MACE-MPA-0 (machine-learned potential) gives Ti2CoNi3Si6 (Amm2) (remark: doubtful: it relaxed to a cell whose proportions differ from the given one's by over 8%) a V/N of 13.6 Å3/atom.
HSE06@PBE predicts that ZnN2H4Se (P2_1, #4) (in the unit cell of ZnN2H4Te) has a calculated band-gap energy of 3.23 eV.
PBE gives YScInN3 (P3m1, #156) a unit cell dimension a of 3.356 angstrom, a cell length c of 8.042 angstrom, a ρ of 6.156 g/cc and a mean nearest-neighbor separation of 2.330 angstrom.
r2SCAN gives K2PbClF6 (Fm-3m) a density of states within about 0.2 eV of the Fermi energy of 0.863 states/eV per atom.
PBEsol gives ordered In0.5Al0.5Sb (Cm, #8) a distance from antimony to the closest atom in its first coordination shell of 2.820 angstrom and a longest Sb bond length in the first coordination shell of 3.080 angstrom.
PBE gives TaSiC2 (P63mc) (+1.5% uniaxial strain along [1-100]) a V/N of 12.5 Å3/atom.
r2SCAN gives ordered Cd0.5Zn0.5O (P3m1, #156) a calculated band-gap energy of 0.25 eV.
PBE+D3(BJ) predicts that Ti2SSe2Te (P-3m1, #164) has a V/N of 21.4 Å3/atom.
HSEsol gives a two-dimensional structure of ZrTiSn2S8 a calculated band-gap energy of 1.62 eV.
r²SCAN0 predicts that TiSiO4 (titanium orthosilicate) (I4_1md, #109) has a calculated band-gap energy of 4.49 eV.
RPBE predicts that Fe3CoB4 (Pm, #6) has a density of states within about 0.2 eV of the Fermi energy of 0.676 states/eV per atom, a near-E_F spin polarization of -66.76 % and a maximum atom-resolved spin moment of 1.357 Bohr magnetons.
PBEsol gives Ti2CuZnSi4 (P-4m2) (+3.6% biaxial strain in the (110) plane) a unit cell dimension a of 3.608 angstrom, a cell length c of 8.852 angstrom, a ρ of 4.861 g/cc, a mean nearest-neighbor separation of 2.519 angstrom, a distance from copper to the closest atom in its first coordination shell of 2.490 angstrom and a longest Cu bond length in the first coordination shell of 2.612 angstrom.